Simulation summary

Co at the Σ11 (113)[1-10] symmetric tilt grain boundary of fcc Ir, areal solute density 1/0.86 nm⁻² by r2SCAN meta-GGA (remark: this method missed its lab check) => segregation energy at the preferred site with respect to the substitutional position in bulk Ir (negative = exothermic) -0.12 eV